## amorphous oxide with a metal composition of In:Ga:Zn = 1:3:6, Zn atom (bonded to 4 O at 1.92 to 2.08 Å), pristine, quenched model 5
HSE06 on r²SCAN geometries results
remark: such values missed their lab check; a learned potential made the glass
C_Q (e²qQ/h) of ⁶⁷Zn: 22.6 MHz